{"formula": "Be + As system (two neutral atoms in free space)", "case": "lowest state identified, atoms colliding head-on, vs. initial relative kinetic energy", "xc": "scalar-relativistic r2SCAN", "remark": "not checked against measurements", "apsis of the collision at 1 eV [Å]": 1.571, "apsis of the collision at 3 eV [Å]": 1.465, "apsis of the collision at 10 eV [Å]": 1.251, "apsis of the collision at 30 eV [Å]": 0.986, "apsis of the collision at 100 eV [Å]": 0.706, "apsis of the collision at 300 eV [Å]": 0.505}
{"formula": "alpha-quartz silicon(IV) oxide", "case": "substitutional C on the Si site (CSi), charge -1, spin 1/2, about C1 symmetry, nucleus: Si with 4 O at 1.61 to 1.63 Å, 2.65 Å from the atom with the most spin", "xc": "PBEsol on HSE06 geometries", "remark": "this charge is never the stable one", "Voronoi atomic spin population ρ [electrons]": 0.006}
{"formula": "clean (010) facet of NiSi (space group No. 62, Pnma setting, b shortest)", "case": "etch step CCl4(g) → CCl2 (on 2 Ni) + 2 Cl (each on 1 Si), where the CCl2 is held only through its Cl, with no bond from its C to the surface (CCl4 breaking its C-Cl bond), A = 1.13 nm² per surface cell", "xc": "transition-state theory on rev-vdW-DF2//r2SCAN+rVV10", "remark": "not checked against measurements; the surface is metastable, as it has a lower form", "log10 of the first-order rate constant in s⁻¹ for reaction of the adsorbed reactant at 25 °C": 10.8, "log10 of the first-order rate constant in s⁻¹ for reaction of the adsorbed reactant at 250 °C": 11.6, "log10 of the first-order rate constant in s⁻¹ for reaction of the adsorbed reactant at 600 °C": 12.1}
{"formula": "gaseous As(NH2)⁻", "case": "anion of: amidoarsenic", "xc": "ωB97M-V//ωB97X-D3(BJ)", "multiplicity of the electronic ground state": 2}
{"formula": "NiTaB", "sg": "Cmcm", "case": "r2SCAN cell and atomic positions, with b > a > c", "xc": "hybrid DFT (HSE06)", "ballistic conductance per unit area across the (111) plane [×10¹⁵ S/m²]": 0.451}
{"formula": "dissociative ionization of gaseous Ni(CO)2(NH3) by electron impact to give Ni(CO)2 + NH3⁺ + 2 e⁻", "xc": "B2GP-PLYP-D3(BJ)//ωB97X-D3(BJ)", "remark": "not checked against measurements", "thermochemical threshold Eth(0 K) [eV]": 11.27}
{"formula": "O vacancy with added S near the amorphous Al2O3/amorphous InGaZnO4 interface", "case": "distance from interface 1 into the amorphous InGaZnO4: 0.2 Å", "xc": "hybrid DFT (HSE06)", "remark": "one site in one model; one charge is only metastable; the glass itself may hold the carrier; this method missed its lab check", "thermodynamic transition level ε(+2/+1) relative to the valence band maximum of amorphous InGaZnO4 [eV]": 2.77}
{"formula": "EI fragmentation pathway WH + e⁻ → W⁺ + H + 2e⁻ (gas phase)", "xc": "CCSD(T)//ωB97X-D3(BJ)", "remark": "not checked against measurements; includes a large, rough spin-orbit shift", "thermochemical threshold Eth(0 K) [eV]": 10.44}
{"formula": "Ti(CH3)I3 on Al-terminated Al3Ti(110)", "xc": "r2SCAN+rVV10//rev-vdW-DF2", "remark": "the same calculation in rev-vdW-DF2 missed its lab check; may include the slab's own magnetism", "reaction energy to form it from solid titanium and gaseous CH4, HI and H2 [eV]": -5.42}
{"formula": "the reaction 10 TaN(s) + (CH3)2NNH2(g) → 2 Ta5N6(s) + 2 CH4(g)", "xc": "r2SCAN+rVV10//rev-vdW-DF2", "remark": "not checked against measurements", "reaction energy without zero-point or thermal corrections [eV]": -3.51, "reaction Gibbs energy at 200 °C with all gaseous species at partial pressures of 1 bar [eV]": -4.49, "reaction Gibbs energy at 300 °C with all gaseous species at partial pressures of 1 bar [eV]": -4.64, "reaction Gibbs energy at 400 °C with all gaseous species at partial pressures of 1 bar [eV]": -4.78}
{"formula": "heavily sulfur-doped GaN (P63mc, 2.78% of the nitrogen replaced, 1.2×10²¹ dopant atoms/cm³)", "case": "neutral dopants arranged periodically, fixed undoped r2SCAN cell, without spin-orbit interaction", "xc": "LAK on r2SCAN geometries", "remark": "the same calculation in HSE06 missed its lab check", "optical effective mass along the c axis (undoped host, rigid bands, same electron concentration) [m₀]": 0.427, "optical mass tensor component normal to c for undoped host bands rigidly filled to the same electron density [m₀]": 0.478}
{"formula": "Ru(tmm)(CO)3 adsorbed on Al-terminated RuAl(100) precovered with 1.9 tmm per nm²", "case": "1.61 nm² cell, tmm: trimethylenemethane", "xc": "optB88-vdW//rev-vdW-DF2", "remark": "the same calculation in rev-vdW-DF2 missed its lab check on clean surfaces", "adsorption energy E_ads (negative = bound) [eV]": -1.72, "weakening of adsorption relative to the clean surface (positive if weaker) [eV]": -0.02}
{"formula": "TiSi2", "sg": "Fddd", "case": "interstitial Rh", "xc": "RPBE on r2SCAN geometries", "remark": "not checked against measurements", "dissolution energy of Rh, referenced to bulk Rh [eV]": 1.46}
{"formula": "Si(100)-(2×1) slab with one OH at the same end of every dimer in a row and one H at the opposite end", "case": "C atom (bonded to 3 H and Ga; one of 3 alike) of intact adsorbed GaMe3, areal coverage of 0.85 per square nanometer", "xc": "r2SCAN ΔSCF on r2SCAN+rVV10 geometries", "remark": "not checked against measurements", "shift in carbon 1s binding energy from that of carbon bonded to 3 H and Ga in trimethylgallium vapour [eV]": -1.97, "initial-state part of the C 1s shift (relative to C bonded to 3 H and Ga in gaseous GaMe3) [eV]": -0.49, "final-state (screening) part of the C 1s shift (relative to C bonded to 3 H and Ga in gaseous GaMe3) [eV]": -1.48}
{"formula": "the gas-phase dissociative electron attachment e⁻ + disilazane → NSi2H6⁻ + H", "xc": "r2SCAN-D4//ωB97X-D3(BJ)", "remark": "not checked against measurements", "thermochemical threshold Eth(0 K) [eV]": 1.57}
{"formula": "gaseous SnMe⁻", "case": "triplet, anion of: methyltin", "xc": "PBE0-D3(BJ)//ωB97X-D3(BJ)", "remark": "the singlet is spin-contaminated, so the true gap is probably about twice this", "S–T gap E_singlet − E_triplet (without ZPVE) [eV]": 0.22}